First-principles data

4H-SiC (P63mc), started as P63mc by PBEsol → elastic constant C33 545.7 GPa, elastic constant C44 157.0 GPa [expt.: C33 = 553 GPa (4H, 300 K), C44 = 163 GPa (4H, 300 K)]
AlInN2 (P4/nmm) by PBE → elastic constant C33 253.9 GPa, elastic constant C44 95.11 GPa, Poisson's ratio (Hill average) 0.271, longitudinal speed of sound in a polycrystal 6.901 km/s, transverse speed of sound in a polycrystal 3.870 km/s, elastic Debye temperature 576.9 K
GaAlP$_2$ (No. 156), on the lattice of GaAlAs2 by PBE → elastic constant C33 113.6 GPa, elastic constant C44 37.03 GPa, Poisson's ratio (Hill average) 0.125, longitudinal speed of sound in a polycrystal 5.990 km/s, transverse speed of sound in a polycrystal 3.920 km/s, elastic Debye temperature 444.3 K
InGa$_3$N$_4$ (No. 156) by PBE → elastic constant C33 322.8 GPa, elastic constant C44 69.60 GPa, Poisson's ratio (Hill average) 0.270, Vickers hardness (empirical estimate) 12.64 GPa, longitudinal speed of sound in a polycrystal 6.564 km/s, transverse speed of sound in a polycrystal 3.685 km/s
B$_2$NP (No. 160) by LDA → elastic constant C33 633.3 GPa, elastic constant C44 190.5 GPa
3R-WSe2 (R3m) by rev-vdW-DF2 → elastic constant C33 44.54 GPa, elastic constant C44 15.61 GPa, Poisson's ratio (Hill average) 0.212
LaZnSbS (No. 129) by PBE → elastic constant C33 35.84 GPa, elastic constant C44 10.84 GPa, Poisson's ratio (Hill average) 0.355, longitudinal speed of sound in a polycrystal 3.038 km/s, transverse speed of sound in a polycrystal 1.441 km/s, elastic Debye temperature 163.6 K
MoSTe (R3m) by PBE+D3(BJ) → elastic constant C33 68.70 GPa, elastic constant C44 23.66 GPa, Poisson's ratio (Hill average) 0.223